DFT results

crystal; functional; remark; 0 K bond dissociation energy [eV]
Cu(OAc) → Cu + OAc (gas phase); r²SCAN-D4//ωB97X-D3(BJ); not checked against measurements; 3.14